Computed values

HCl + Al(NH₂)₂(NH₃)(NHAl(NH₂)₂(NH₃)) → AlCl(NH₂)₂(NH₃) + Al(NH₂)₃(NH₃) (in water), purely implicit solvation in pure water, undissociated molecules at 1 M by LC-ωPBE-D3(BJ)/SMD//B3LYP-D4 (remark: checked against only a few measurements) => ΔG of reaction (25 °C) -96.6 kJ mol⁻¹
wurtzite AlN [P63mc], Ga on Al's site next to Si on Al's site, charge -1, atom: Si with 4 N at 1.68 to 1.80 Å, part of the defect by r²SCAN => ground-state q_Bader(Si) 3.05 e
alpha-cristobalite SiO₂ (101) surface carrying 4.9 × 10¹⁴ single silanols/cm², gain peak (mostly the O-H stretch of OH bonded to Hf; the highest in wavenumber of 3 such) in the infrared difference spectrum (after less before, reacting groups only, field normal to the surface, 20 cm-1 line width) of the step O-Hf(C5H5)(OH)2* + H2O → O-Hf(OH)3* + CpH (earlier: HfCp(NMe2)3 binds at O-H and loses NMe2 as HNMe2, then H2O replaces the grafted group's NMe2 with OH, releasing HNMe2 (twice)), cell area 1.6 nm² by r2SCAN+rVV10 (remark: not checked against measurements; the product may have lower forms) => IR intensity gained per cell (single-line equivalent at equal height) 46 km/mol
hydroxylated m-ZrO₂(1̄11) surface with 4.5 nm⁻² of bridging OH, reaction O-H* + Sn(NMe2)4 → O-Sn(NMe2)3* + HNMe2 (first ligand exchange), 1.33 nm² supercell by RPBE//r2SCAN+rVV10 (remark: not checked against measurements; includes a rearrangement of the surface) => pre-reaction adsorption energy (negative = energetically favorable) 0.86 eV
the reactant complex of the gas-phase protolysis WOCl4 + CH3CH2OH → WO(CH3CH2O)Cl3 + HCl, singlet by ωB97X-D3(BJ) => entropy minus the summed entropies of the isolated reactants, all at 1 bar and 298 K -155.0 J/(mol K), sum of Hirshfeld charges on the atoms of the first reactant -0.18 e
single gas-phase pair of neutral Lu and Re atoms, lowest electronic state found, relative to the separated-atom limit by scalar-relativistic LDA (remark: not checked against measurements) => interaction energy at a separation of 0.9 Å 431.2 eV, interaction energy at a separation of 1 Å 252.0 eV
Nb_2 cluster on hydroxylated α-Al₂O₃(0001) with 15.3 bridging OH groups per nm², most favorable adsorption geometry found, cluster unreacted with the surface by rev-vdW-DF2 (remark: the same calculation in r2SCAN+rVV10 missed its lab check; may include a change of the surface itself; rests on an intact structure that is metastable against reacting with the surface) => energy gain per atom on clustering of isolated adatoms (positive if clustering is favourable) 1.98 eV, adatom detachment energy (one atom, final state an isolated adatom) 3.96 eV, energy per metal atom referenced to the bulk phase of the metal 3.89 eV
HfSiO₄ [#141], Taᵢ by DD-RSH-CAM (remark: a lower state may be missing; spin-orbit coupling matters here, and is left out; less sure for a partly filled d or f shell; an unsure finite-size correction; this method missed its lab check) => (5+/4+) charge transition level above the VBM 3.34 eV, (5+/4+) charge transition level below the CBM 5.55 eV
hydrogen-terminated germanium (110) with one Ge-H bond per top-layer atom, etch step (*Ge)(*GeH)2Ge• + XeF2(g) → (*Ge)(*GeH)2GeF + XeF(g) (the dangling bond taking F from XeF2), 1.36 nm² surface cell by r2SCAN+rVV10 (remark: other bonds change too) => ΔE_ZPE (separated reactants → separated products) -0.02 eV
amorphous GeSe, reaction Ge-Se + H2O → Ge-OH + H-Se of one molecule with one Ge-Se bond, at one 2.4 Å bond picked for a low product, with the attacked Ge bonded to 4 Se, and the leaving Se to 2 Ge at an angle of 94° to the bond by PBE0-D3(BJ) on r2SCAN+rVV10 geometries (remark: a learned potential made the glass; a higher saddle may lie on the way) => theoretical E_g(Γ) at the transition state 1.98 eV
m-HfO₂, Ti_{Hf}-Sr_{Hf} associate, charge -1, spin 1/2, about C1 symmetry, nucleus: O with 3 Hf at 2.05 to 2.12 Å, 2.68 Å from the atom with the most spin by r2SCAN on HSE06 geometries (remark: this charge is never the stable one) => spin-up minus spin-down electron count in the atom's Voronoi cell 0.029 electrons
SiHCl₃* → SiHCl₂* + Cl* on CoSi(100) (Co/Si-terminated) with 3.2 nm⁻² of preadsorbed N,N'-dimethylacetamidinate, 1.56 nm² cell, Me-amd: N,N'-dimethylacetamidinate by harmonic transition-state theory on RPBE//rev-vdW-DF2 (remark: the layer has a lower arrangement that the search missed; the barrier may be too low, as DFT didn't follow the whole path) => log10 of the forward rate coefficient in s⁻¹ at 200 °C 0.3, log10 of the forward rate coefficient in s⁻¹ at 300 °C 2.4, log10 of the forward rate coefficient in s⁻¹ at 400 °C 3.9, log10 of the reactive uptake coefficient at 300 °C, excluding site blocking by the layer -14.4